Simulation summary

formula & space group & method & calculated least direct gap [eV] & density [g/cm³] & energy above competing phases [meV/atom] & experiment \\
\hline
ilmenite-type ZnSiO3 & R-3 & r²SCANh & 6.02 & 5.29 & 116 & density = 5.253 g/cm³ (ilmenite, X-ray density, powder X-ray diffraction) \\